First-principles data

Fe(SO4)2 in R3
functional: r²SCAN+U
electron DOS effective mass: 9.6 m0
NC (300 K): 7.4e+20 per cm³
CB1–CB2 separation within the CBM spin channel: 0.00 eV
energy offset to the CBM of the other spin channel: 2.12 eV
effective mass (holes): 18 m0
mdh*: 11 m0

LiVO2(TeO3) in P212121
functional: r²SCAN
electron DOS effective mass: 18 m0
NC (300 K): 2e+21 per cm³
energy separation to the next conduction band: 0.00 eV
effective mass (holes): 3.9 m0
mdh*: 3.5 m0
valence-band effective DOS at 300 K: 1.7e+20 per cm³

Al1 O6 Sc1 Zn3 in R3m
functional: r²SCAN
electron DOS effective mass: 0.38 m0
NC (300 K): 5.8e+18 per cm³
energy separation to the next conduction band: 1.27 eV
effective mass (holes): 2.3 m0
mdh*: 4.3 m0
valence-band effective DOS at 300 K: 2.2e+20 per cm³

CdC7H2O6·3H2O in P1
functional: r²SCAN
electron DOS effective mass: 5.8 m0
NC (300 K): 3.5e+20 per cm³
energy separation to the next conduction band: 0.52 eV
effective mass (holes): 4.1 m0
mdh*: 5.1 m0
valence-band effective DOS at 300 K: 2.9e+20 per cm³

Cu1 K1 S4 U1 in P-1
functional: r²SCAN
electron DOS effective mass: 8.1 m0
NC (300 K): 5.7e+20 per cm³
CB1–CB2 separation within the CBM spin channel: 0.02 eV
energy offset to the CBM of the other spin channel: 0.01 eV
effective mass (holes): 7.8 m0
mdh*: 7.6 m0

Rb2KZrOF5 in I4mm
functional: r²SCAN
electron DOS effective mass: 0.54 m0
NC (300 K): 1e+19 per cm³
energy separation to the next conduction band: 0.33 eV
effective mass (holes): 4.0 m0
mdh*: 19 m0
valence-band effective DOS at 300 K: 2.1e+21 per cm³

O9 W2 Y2 in P-1
functional: r²SCAN
electron DOS effective mass: 5.8 m0
NC (300 K): 3.5e+20 per cm³
energy separation to the next conduction band: 0.27 eV
effective mass (holes): 6.6 m0
mdh*: 9.4 m0
valence-band effective DOS at 300 K: 7.2e+20 per cm³

Li2 Mo2 O10 Pu1 in P-1
functional: r²SCAN
electron DOS effective mass: 11 m0
NC (300 K): 9.4e+20 per cm³
CB1–CB2 separation within the CBM spin channel: 0.11 eV
energy offset to the CBM of the other spin channel: 0.31 eV
effective mass (holes): 35 m0
mdh*: 15 m0

O5 Sr1 Te2 in P21/c
functional: r²SCAN
electron DOS effective mass: 1.1 m0
NC (300 K): 2.9e+19 per cm³
energy separation to the next conduction band: 0.09 eV
effective mass (holes): 5.7 m0
mdh*: 4.1 m0
valence-band effective DOS at 300 K: 2.1e+20 per cm³

H3 I1 Sr2 in P-3m1
functional: r²SCAN
electron DOS effective mass: 3.3 m0
NC (300 K): 1.5e+20 per cm³
energy separation to the next conduction band: 0.00 eV
effective mass (holes): 0.41 m0
mdh*: 0.66 m0
valence-band effective DOS at 300 K: 1.3e+19 per cm³

Na1 Nb1 S1 Se1 in P63mc
functional: r²SCAN
electron DOS effective mass: 2.1 m0
NC (300 K): 7.8e+19 per cm³
energy separation to the next conduction band: 0.54 eV
effective mass (holes): 0.70 m0
mdh*: 0.70 m0
valence-band effective DOS at 300 K: 1.5e+19 per cm³

C18H12 in P21/c
functional: r²SCAN+rVV10
electron DOS effective mass: 7.2 m0
NC (300 K): 4.8e+20 per cm³
energy separation to the next conduction band: 0.00 eV
effective mass (holes): 4.6 m0
mdh*: 4.3 m0
valence-band effective DOS at 300 K: 2.2e+20 per cm³

Ac1 K1 Li2 Sb2 in P-3m1
functional: r²SCAN+rVV10
electron DOS effective mass: 1.9 m0
NC (300 K): 6.5e+19 per cm³
energy separation to the next conduction band: 1.41 eV
effective mass (holes): 0.49 m0
mdh*: 0.97 m0
valence-band effective DOS at 300 K: 2.4e+19 per cm³

Cs1 Cu3 S4 Ti1 in P21/m
functional: r²SCAN
electron DOS effective mass: 5.9 m0
NC (300 K): 3.6e+20 per cm³
energy separation to the next conduction band: 0.00 eV
effective mass (holes): 1.3 m0
mdh*: 2.8 m0
valence-band effective DOS at 300 K: 1.2e+20 per cm³

Cl1 Cr1 In1 O4 in C2/m
functional: r²SCAN
electron DOS effective mass: 4.1 m0
NC (300 K): 2.1e+20 per cm³
energy separation to the next conduction band: 0.34 eV
effective mass (holes): 3.5 m0
mdh*: 4.7 m0
valence-band effective DOS at 300 K: 2.6e+20 per cm³

KNb2PS10 in Pca21
functional: r²SCAN+rVV10
electron DOS effective mass: 6.1 m0
NC (300 K): 3.8e+20 per cm³
energy separation to the next conduction band: 0.00 eV
effective mass (holes): 2.7 m0
mdh*: 6.3 m0
valence-band effective DOS at 300 K: 3.9e+20 per cm³